{"formula": "Cd1 Pb1 Te2", "sg": "P3m1", "xc": "rVV10", "theoretical direct band gap [eV]": 1.005}
{"formula": "Nb3 S8 W1", "sg": "C2/m", "xc": "HISS", "DOS near EF (about ±0.4 eV) [states/eV per atom]": 0.427}
{"formula": "Ga2 Mg3 O6", "sg": "R3m", "xc": "r2SCAN+rVV10", "electron band mass [m_0]": 0.30}
{"formula": "Al7 As3 P2 Sb2", "sg": "R3m", "case": "+3% biaxial (101̄0) strain at constant perpendicular cell length", "xc": "HSE06", "theoretical direct band gap [eV]": 0.910, "E(ε) − E(0) [meV/atom]": 22.25, "average in-plane stress (tensile positive) [GPa]": 4.662}